Computed values

A Ga atom (bonded to 4 O; 3.95 Å from the defect) at an O vacancy holding one H (charge -1; as H on metal; the missing O was bonded to 1 In and 3 Zn; nearest metals Zn at 2.0 Å, Zn at 2.2 Å, In at 2.2 Å, Zn at 2.4 Å and Zn at 3.2 Å) in amorphous In-Ga-Zn-O (In:Ga:Zn = 2:1:3) was studied in HSE06 on r²SCAN geometries (remark: such values missed their lab check; a learned potential made the glass; it may ionize in a larger cell; metals trap two of the electrons, and in HSE06 such forms are almost never as stable as charge +1), where its ⁷¹Ga C_Q equals 16.3 MHz.
A Ga atom (bonded to 4 O; 2.99 Å from the defect) at an O vacancy holding two H (charge +2; as one H on metal and a hydroxyl; the missing O was bonded to 2 Ga and 1 Zn; nearest metals Ga at 1.8 Å, Ga at 1.9 Å, Zn at 3.2 Å, Ga at 3.4 Å and Ga at 3.5 Å) in non-crystalline Ga-Zn oxide of metal composition Ga:Zn = 2:1 was studied in LAK on r²SCAN geometries (remark: such values missed their lab check; a learned potential made the glass), where its ⁷¹Ga C_Q equals -28.8 MHz.
A Ga atom (bonded to 4 O; to 6 O without the defect; 3.99 Å from the defect) at interstitial H (charge -1; as a hydroxyl; nearest metals Ga at 2.5 Å, In at 2.7 Å, In at 2.8 Å, In at 3.2 Å and Ga at 3.2 Å) in amorphous In-Ga-Zn-O (In:Ga:Zn = 1:4:1) was studied in LAK on r²SCAN geometries (remark: such values missed their lab check; a learned potential made the glass; metals trap two of the electrons, and in HSE06 such forms are almost never as stable as charge +1), where its ⁷¹Ga C_Q equals 25.3 MHz.
Within HSE06 on r²SCAN geometries, a Ga atom (bonded to 5 O; 2.42 Å from the defect) at an O vacancy (charge +2; the missing O was bonded to 3 Ga; nearest metals Ga at 1.8 Å, Ga at 2.1 Å, Ga at 2.4 Å, Ga at 2.8 Å and Ga at 3.3 Å) in a-Ga₂O₃ (remark: such values missed their lab check; a learned potential made the glass; the structure isn't a minimum in HSE06; includes a lasting rearrangement of the glass) is found to have a ⁷¹Ga C_Q of 20.0 MHz.
Within r²SCAN, a Ga atom (bonded to 4 O; 2.68 Å from the defect) at interstitial H (charge -1; as a hydroxyl; nearest metals In at 2.6 Å, In at 2.6 Å, In at 2.6 Å, Ga at 2.7 Å and Zn at 2.9 Å) in amorphous In-Ga-Zn oxide (In:Ga:Zn = 5:1:6) (remark: such values missed their lab check; a learned potential made the glass; it may ionize in a larger cell; metals trap two of the electrons, and in HSE06 such forms are almost never as stable as charge +1; includes a lasting rearrangement of the glass) is found to have a ⁷¹Ga C_Q of 20.3 MHz and an asymmetry ηQ of the quadrupole coupling tensor of 0.74.
Within HSE06 on r²SCAN geometries, a Ga atom (bonded to 5 O at 1.86 to 2.04 Å) in non-crystalline Ga-Zn oxide of metal composition Ga:Zn = 5:1 (defect-free, quenched sample 3) (remark: such values missed their lab check; a learned potential made the glass) is found to have a ⁷¹Ga C_Q of 19.0 MHz.
Within HSE06 on r²SCAN geometries, a Ga atom (bonded to 5 O at 1.85 to 2.16 Å) in amorphous In-Ga-Zn-O (In:Ga:Zn = 1:3:2) (defect-free, quenched sample 8) (remark: such values missed their lab check; a learned potential made the glass) is found to have a ⁷¹Ga C_Q of 17.0 MHz.
A Ga atom (bonded to 4 O; to 5 O without the defect; 2.36 Å from the defect) at an O vacancy (charge 0; the missing O was bonded to 2 In and 2 Ga; nearest metals In at 1.9 Å, Ga at 1.9 Å, Ga at 2.4 Å, In at 2.4 Å and In at 3.6 Å) in amorphous In-Ga-Zn oxide (In:Ga:Zn = 2:3:1) was studied in LAK on r²SCAN geometries (remark: such values missed their lab check; a learned potential made the glass), where its ⁷¹Ga C_Q equals 13.9 MHz.
Within LAK on r²SCAN geometries, a Ga atom (bonded to 4 O; 3.08 Å from the defect) at an O vacancy holding two H (charge 0; as two H on metals; the missing O was bonded to 1 Ga and 3 Zn; nearest metals Zn at 2.0 Å, Ga at 2.2 Å, Zn at 2.3 Å, Zn at 2.3 Å and Ga at 3.3 Å) in amorphous Ga-Zn oxide (Ga:Zn = 1:2) (remark: such values missed their lab check; a learned potential made the glass; the sign means little, as η is near 1) is found to have a ⁷¹Ga C_Q of -8.5 MHz.
A Ga atom (bonded to 4 O; 3.22 Å from the defect) at interstitial H (charge -1; as H on metal; nearest metals In at 1.8 Å, In at 2.2 Å, In at 2.5 Å, Ga at 3.0 Å and Ga at 3.2 Å) in non-crystalline In-Ga oxide of metal composition In:Ga = 1:1 was studied in r²SCAN (remark: such values missed their lab check; a learned potential made the glass; usually not the lowest form at this charge; the sign means little, as η is near 1), where its ⁷¹Ga C_Q equals 13.8 MHz and its asymmetry ηQ of the quadrupole coupling tensor equals 0.93.
A Ga atom (bonded to 4 O; 3.91 Å from the defect) at an O vacancy holding one H (charge -1; as H on metal; the missing O was bonded to 2 In and 2 Zn; nearest metals Zn at 1.8 Å, Zn at 2.0 Å, In at 2.1 Å, In at 2.6 Å and Zn at 3.8 Å) in a-InGaZnO₄ was studied in LAK on r²SCAN geometries (remark: such values missed their lab check; a learned potential made the glass; it may ionize in a larger cell; metals trap two of the electrons, and in HSE06 such forms are almost never as stable as charge +1), where its ⁷¹Ga C_Q equals -12.0 MHz.
Within LAK on r²SCAN geometries, a Ga atom (bonded to 4 O; 3.16 Å from the defect) at an O vacancy holding two H (charge +2; as one H on metal and a hydroxyl; the missing O was bonded to 2 Ga and 1 Zn; nearest metals Ga at 1.6 Å, Zn at 2.7 Å, Ga at 2.8 Å, Ga at 2.8 Å and Ga at 3.1 Å) in amorphous In-Ga-Zn-O (In:Ga:Zn = 1:2:1) (remark: such values missed their lab check; a learned potential made the glass) is found to have a ⁷¹Ga C_Q of 22.6 MHz.